At the r2SCAN with semicore states level, the 24 Ga atoms in non-crystalline InGaZnO₄ (non-defective cell, melt-quench realization 8) (remark: such values missed their lab check; a learned potential made the glass) shows a site-averaged absolute value of C_Q for ⁷¹Ga (all Ga sites) of 18.5 MHz, a magnitude of the ⁷¹Ga quadrupole coupling constant C_Q averaged over the 19 atoms with 4 O nearest neighbors of 17.7 MHz and a magnitude of the ⁷¹Ga quadrupole coupling constant C_Q averaged over the 5 atoms with 5 O nearest neighbors of 21.7 MHz.